DFT results

| crystal | case | functional | remark | result |
|---|---|---|---|---|
| β-silicon carbide | Al substituting for Si (Al_{Si}), spin state with total moment 1 μB for defect charge 0 and 0 μB for defect charge -1 | HISS + one-dimensional multiphonon theory with HSE06 coupling | from an extrapolated curve; near or past the s-wave limit, so it only shows fast capture; such values missed their lab check badly, and real capture can be far faster | direct nonradiative multiphonon hole capture cross section at room temperature, initial charge state -1 1.2e-12 cm² |
| monoclinic hafnium oxide | O vacancy next to Mg substituting for Hf (V_{O}–Mg_{Hf}), O site, CN = 3 (Hf), d_avg = 2.08 Å, M = 1 μB (q = +1), 0 μB (q = 0) | DD-r2SCAN + one-dimensional multiphonon theory with HSE06 coupling | one charge is never the lowest (negative U); the host also self-traps holes; from an extrapolated curve; near or past the s-wave limit, so it only shows fast capture; such values missed their lab check badly, and real capture can be far faster | direct nonradiative multiphonon hole capture cross section at room temperature, initial charge state 0 5.6e-14 cm² |